Computed values

1. Cr2NbMoN4 (P3m1): rSCAN atomic volume 9.2 Å^3/atom
2. SiSn (P63mc), +2% uniaxial strain parallel to [1-100]: PBEsol lowest q = 0 optical phonon frequency ν_opt (minus sign if imaginary) 43.07 cm⁻¹
3. Mg2TiHfO6 (R3), using the Mg2TiGeO6 cell parameters: PBEsol total (electronic + ionic) dielectric constant 14.1
4. Co2NiCu2 (Imm2): EAM (force field) (remark: without LO-TO splitting) top zone-centre optical mode 289 cm⁻¹
5. Ru2FeTa (Fm-3m): LDA magnetization M 1.10 μ_B/atom
6. CuGaTi2O6 (R3): PBE (remark: doubtful) directional harmonic mean hole mass ⟨1/m_h*⟩⁻¹ 5.385 mₑ
7. BaLaNi2S6 (Fm-3m): PET-OMat-S (machine-learned potential) atomic volume 19.5 Å^3/atom
8. GaInNSb (P3m1), P = 0.5 GPa: rVV10 near-Fermi-level density of states (DOS, window half-width ≈ 0.4 eV) 0.285 states/eV per atom